{"formula": "F_O in amorphous In-Ga oxide (In:Ga = 1:2)", "case": "O site, originally CN = 3 with r(O–Ga) = 1.88, 1.91, 1.95 Å", "xc": "r2SCAN", "remark": "a learned potential made the glass; not checked against measurements; one site in one model; in a larger cell the conduction band may take its electrons", "(+/-) defect level below the bottom of the conduction band [eV]": -1.04}
{"formula": "O-site N dopant in amorphous InGaZnO (In/Ga/Zn = 2/1/1)", "case": "at an O site with original bond lengths of 1.83 and 1.84 Å (Ga–O) and 2.03 Å (Zn–O)", "xc": "r2SCAN", "remark": "a learned potential made the glass; not checked against measurements, and a related check on crystals missed; the RPA puts such levels lower in energy; one site in one model", "(+/-) defect level below the bottom of the conduction band [eV]": 0.57}
{"formula": "O_i in low-density a-InGaZnO₄ (ρ = 5.53 g/cm³)", "case": "at a site where it rests at charge 0 as a peroxide ion, with O bonded to Zn at 2.00 Å, In at 2.12 Å, Zn at 2.35 Å, In at 2.64 Å, and O bonded to In at 2.09 Å", "xc": "r2SCAN", "remark": "a learned potential made the glass; not checked against measurements, and a related check on crystals missed; the RPA puts such levels lower in energy; one site in one model", "(0/2-) defect level below the bottom of the conduction band [eV]": 1.33}
{"formula": "oxygen interstitial (O_i) in a-In-Ga-Zn-O with In:Ga:Zn = 1:2:1", "case": "site mean", "xc": "HSE06", "remark": "a learned potential made the glass; not checked against measurements, and a related check on crystals missed; the RPA puts such levels lower in energy", "(0/2-) defect level below the bottom of the conduction band [eV]": 1.14}